DFT results

| Compound | System | Functional | Remark | Result |
|---|---|---|---|---|
| initially clean Nb(110) after adsorption of 3.3 N atoms per nm² | reaction 1/2 N2(g) → N(surface), cell area 0.92 nm² | rev-vdW-DF2//r2SCAN+rVV10 | r2SCAN+rVV10 missed its lab check | ΔE_r averaged over coverage from 0 to this value -2.82 eV; coverage-averaged reaction energy, 1.1 nm⁻² → this coverage -2.79 eV |
| W at the coincidence heterointerface formed by Ta-terminated trigonal Ta2N(0001) and Cu(111) | interfacial solute density of one atom per 0.72 nm², 13:9 surface cells in coincidence at 13.9°, Ta2N side strained by -1.2% and -1.2% | r²SCAN | not checked against measurements; an idealized interface, with no sites tried inside the Ta2N | segregation energy at the preferred site with respect to the substitutional position in bulk Cu (negative = exothermic) -1.13 eV |